Compound; Space group; Case; Theory; Remark; Result
β-silicon carbide; -; Mg dopant on a C site (MgC), charge-neutral defect, Mg relaxed from the lattice site to an interstitial-like position next to a vacancy; HSE06 (partly with r2SCAN force constants) + T-matrix and Boltzmann transport; "the same calculation in r2SCAN missed its lab check; may not be converged in the phonon mesh; from a small supercell, whose images affect the defect strongly"; "κL at 300 K with 1 × 10¹⁷ defects/cm³ 538 W m⁻¹ K⁻¹; κL at 300 K with 1 × 10¹⁸ defects/cm³ 510 W m⁻¹ K⁻¹; phonon contribution to the thermal conductivity at 300 K with 1 × 10¹⁹ defects per cm³ 377 W m⁻¹ K⁻¹; lattice heat conductivity for 1 × 10²⁰ defects per cubic centimetre at 300 K 185 W m⁻¹ K⁻¹"
indium gallium zinc oxide; R3m; Sb dopant on a Zn site (SbZn), modeled as ordered, spin-1/2 defects of charge +2 at 1 × 10²⁶ m⁻³, scattering by free carriers omitted; HSE06 (partly with r2SCAN force constants) + T-matrix and Boltzmann transport; "the same calculation in r2SCAN missed its lab check on dopants that give free carriers; the defect's scattering is probably a little low; leaves out scattering by the defect's spin or reorientation; the real, disordered material conducts heat much less well"; "phonon thermal conductivity normal to the c-axis at 300 K 14.2 W m⁻¹ K⁻¹; κph(300 K) along c 9.29 W m⁻¹ K⁻¹"
bixbyite In2O3; Ia-3; As on O's site, charge +3, As relaxed off the site, like an interstitial beside a vacancy, no free-carrier scattering; r2SCAN + T-matrix and Boltzmann transport; "this method missed its lab check on dopants that give free carriers; the defect's scattering is probably a little low"; "κL at 300 K with 1 × 10¹⁷ defects/cm³ 13.4 W m⁻¹ K⁻¹; κL at 300 K with 1 × 10¹⁸ defects/cm³ 13.2 W m⁻¹ K⁻¹; phonon contribution to the thermal conductivity at 300 K with 1 × 10¹⁹ defects per cm³ 11.9 W m⁻¹ K⁻¹; lattice heat conductivity for 1 × 10²⁰ defects per cubic centimetre at 300 K 7.57 W m⁻¹ K⁻¹"